Simulation summary

## RuNi$_{2}$Cu$_{2}$Al$_{5}$ [P4mm, #99]
PET-OMat-S (machine-learned potential) results
Voigt–Reuss–Hill shear modulus: 72.15 GPa
aggregate Young's modulus Y (VRH): 185.8 GPa
elastic constant C$_{11}$: 200.9 GPa
elastic constant C$_{12}$: 125.5 GPa
elastic constant C$_{13}$: 110.0 GPa
elastic constant C$_{33}$: 219.4 GPa

## Ag2CaSiS4 [Pmn21]
PET-OMAD-S (machine-learned potential) results
Voigt–Reuss–Hill shear modulus: 9.87 GPa
aggregate Young's modulus Y (VRH): 27.74 GPa
Poisson's ratio (Voigt–Reuss–Hill average): 0.405
v$_{L}$ (polycrystal): 4.017 km s⁻¹
v$_{t}$ (polycrystal): 1.605 km s⁻¹
elastic-constant Debye temperature T$_{D}$: 192.2 K

## Ni$_{2}$CuAl$_{4}$ [R3m, #160]
EAM (force field) results
remark: doubtful: it relaxed to a cell whose proportions differ from the given one's by over 8%
Voigt–Reuss–Hill shear modulus: 32.80 GPa
aggregate Young's modulus Y (VRH): 86.94 GPa
elastic constant C$_{11}$: 127.1 GPa
elastic constant C$_{12}$: 59.13 GPa
elastic constant C$_{13}$: 55.83 GPa
elastic constant C$_{33}$: 152.9 GPa

## ScGaAl$_{2}$N$_{4}$ [C2/m, #12]
SevenNet-0 (machine-learned potential) results
Voigt–Reuss–Hill shear modulus: 130.5 GPa
aggregate Young's modulus Y (VRH): 328.3 GPa
Poisson's ratio (Voigt–Reuss–Hill average): 0.257
v$_{L}$ (polycrystal): 9.004 km s⁻¹
v$_{t}$ (polycrystal): 5.146 km s⁻¹
elastic-constant Debye temperature T$_{D}$: 804.9 K